DFT results

1. In2Ga2PSb3 (space group Amm2), +2.4% biaxial strain in the (001) plane: DFT-PBEsol strain energy per atom 6.946 meV/atom, mean biaxial stress (tension positive) 1.566 GPa
2. trigonal TiO2 (space group P3_221), +2.4% biaxial strain in the (0001) plane: GFN1-xTB (tight binding) strain energy per atom 3.610 meV/atom, mean biaxial stress (tension positive) 1.415 GPa
3. tetragonal Sr2AlTaO6 (space group P4/mmm), +0.5% biaxial strain in the (001) plane: DFT-PBE strain energy per atom 0.639 meV/atom, mean biaxial stress (tension positive) 1.812 GPa
4. rhombohedral ZrTaNbVC4 (space group R3m), +3% biaxial strain in the (0001) plane: PET-OMat-S (machine-learned potential) strain energy per atom 29.98 meV/atom, mean biaxial stress (tension positive) 13.89 GPa
5. B1 TaC, +2% uniaxial strain along [111]: PET-MAD-S 1.6 (machine-learned potential) strain energy per atom 3.224 meV/atom, uniaxial tensile stress (negative in compression) 4.812 GPa
6. hexagonal In2GaAlO6 (space group P-6m2), +3.6% biaxial strain in the (0001) plane: DFT-PBEsol strain energy per atom 24.86 meV/atom, mean biaxial stress (tension positive) 9.248 GPa
7. tetragonal BaYCu2O5 (space group P4/mmm), -2.25% biaxial strain in the (001) plane: DFT-PBE (remark: doubtful) strain energy per atom 13.75 meV/atom
8. tetragonal LiAg3Cl2Br2 (space group P4mm), -2% uniaxial strain along [100]: DFT-PBE strain energy per atom 0.722 meV/atom, uniaxial tensile stress (negative in compression) -0.485 GPa
9. Mn2CuCoGe2 (space group P-6m2), +1.6% uniaxial strain along [1-100]: MACE-MPA-0 (machine-learned potential) strain energy per atom 1.747 meV/atom, uniaxial tensile stress (negative in compression) 2.598 GPa
10. orthorhombic HfZr2TiN4 (space group Pmm2), +3% biaxial strain in the (001) plane: MACE-MPA-0 (machine-learned potential) strain energy per atom 28.59 meV/atom, mean biaxial stress (tension positive) 12.82 GPa
11. orthorhombic W2MoO9 (space group Cmmm), -4.5% biaxial strain in the (010) plane: PET-OMat-S (machine-learned potential) strain energy per atom 96.83 meV/atom, mean biaxial stress (tension positive) -24.15 GPa
12. WMoSe4, sheet, +1.5% uniaxial strain in its plane, at right angles to a shortest lattice vector, other dimensions held: Stillinger-Weber (force field) strain energy per atom 2.597 meV/atom, 2D uniaxial stress σ (positive in tension) 1.748 N/m
13. monoclinic TaWN2 (space group Cm), +1.6% biaxial strain in the (001) plane, other dimensions held: MACE-MPA-0 (machine-learned potential) strain energy per atom 9.244 meV/atom, mean biaxial stress (tension positive) 7.391 GPa
14. Fe8PtNi3 (space group P-3m1), +1.5% uniaxial strain along [0001], other dimensions held: MACE-MPA-0 (machine-learned potential) strain energy per atom 2.300 meV/atom, uniaxial tensile stress (negative in compression) 3.953 GPa
15. monoclinic SbVBr8 (space group P2), -3% biaxial strain in the (010) plane: PBE+D3(BJ) strain energy per atom 4.643 meV/atom, mean biaxial stress (tension positive) -0.848 GPa
16. InScGaAlO6 (space group R3), +1.5% uniaxial strain along [0001]: DFT-PBEsol strain energy per atom 1.675 meV/atom, uniaxial tensile stress (negative in compression) 3.666 GPa